At the r2SCAN+D3(BJ)-ATM level, bismuth incorporated on the germanium sublattice in calcium metagermanate perovskite (Pnma) (substitution level 1/8) shows a net spin moment of the cell of 1 μB and a largest spin moment on one atom of 0.162 μB. According to r2SCAN+SOC, a neutral Ni-on-U antisite in UNiO4 (Imma) (24-atom cell) has a net spin moment of the cell of 6.005 μB, a largest spin moment on one atom of 1.257 μB and a largest orbital moment on one atom, in size of 0.064 μB. According to vdW-DF-cx, sulfur incorporated on the selenium sublattice (next to 3 Cr and 1 Mn) in Mn₂Cr₃AlSe₈ (R-3m) (substitution level 1/16) has a net spin moment of the cell of 38 μB and a largest spin moment on one atom of 4.508 μB. According to DFT-r2SCAN, erbium incorporated on the titanium sublattice in TiGeO₄ (P2/c) (substitution level 1/4) has a net spin moment of the cell of 4 μB and a largest spin moment on one atom of 3.163 μB.